formula, symmetry, functional, remark, result
tetragonal Ga2Te2Se, I41md, WC, -, hole mass (harmonic mean over directions) 0.267 m_e
triclinic La3YAg4Te8, P1, HISS, -, hole mass (harmonic mean over directions) 0.456 m_e; energy of mixing from YAgTe2 and LaAgTe2 in the P212121 structure 3.645 meV/atom
rhombohedral MgLa2HfO6, R-3, LDA+U, -, hole mass (harmonic mean over directions) 1.041 m_e
cubic ordered Rb0.75K0.25H, Pm-3m, r²SCAN, -, hole mass (harmonic mean over directions) 0.949 m_e
monoclinic Al2Si2O7, C2/m, TM, doubtful, hole mass (harmonic mean over directions) 2.132 m_e
Ag2CdSiSeTe3, Cm, mBJ, doubtful, hole mass (harmonic mean over directions) 0.637 m_e
BaSr2O3, Immm, HSE06, doubtful, hole mass (harmonic mean over directions) 1.345 m_e
monoclinic CsAlSe2, C2/c, PBEsol, -, hole mass (harmonic mean over directions) 1.350 m_e; shear modulus (Hill average) 7.41 GPa; Young's modulus (Hill average) 18.99 GPa; Poisson's ratio (Hill average) 0.282; longitudinal speed of sound in a polycrystal 2.476 km/s
monoclinic Y3Tl3S3TeSe2, Cm, PBEsol, -, hole mass (harmonic mean over directions) 0.299 m_e; shear modulus (Hill average) 24.59 GPa; Young's modulus (Hill average) 62.17 GPa; highest zone-centre vibration of the computed cell 240.8 cm⁻¹; Poisson's ratio (Hill average) 0.264; longitudinal speed of sound in a polycrystal 3.462 km/s
cubic AlVO4, F-43m, HSE06, doubtful, hole mass (harmonic mean over directions) 1.724 m_e
orthorhombic Cs2TaOBr3Cl2, Fmm2, TM, -, hole mass (harmonic mean over directions) 1.071 m_e; energy of mixing from Cs2TaOCl5 and Cs2TaOBr5 in the I4mm structure 0.864 meV/atom
triclinic Cd2Zn4TeSSe4, P1, PBEsol, -, hole mass (harmonic mean over directions) 0.208 m_e; shear modulus (Hill average) 23.23 GPa; Young's modulus (Hill average) 61.60 GPa; highest zone-centre vibration of the computed cell 286.8 cm⁻¹; energy of mixing from CdZn2SSe2 and CdZn2TeSe2 in the Cm structure 6.524 meV/atom; Poisson's ratio (Hill average) 0.326